DFT results

rock-salt SrO, Li_{Sr} center by DD-RSH-CAM (remark: further charges may be stable) => transition level above valence band (+1/0) 1.72 eV, transition level below conduction band (+1/0) 4.67 eV
hexagonal BaTiO3, holes by r2SCAN+SOC => highest power factor over relaxation time (900 K) 31 ×10¹⁰ W/(m K² s)
Cs2Tl3OsO6 (C2/m, no. 12) by r²SCAN => quadrupole coupling size (Os) 323 MHz, highest NQR line (Os) 177 MHz
NASICON-type NaHf2(AsO4)3, Nb_{Hf} center by r2SCAN with HSE06 band edges => transition level above valence band (+1/-1) 3.80 eV, transition level below conduction band (+1/-1) 2.39 eV, transition level above valence band (-1/-3) 4.53 eV, transition level below conduction band (-1/-3) 1.66 eV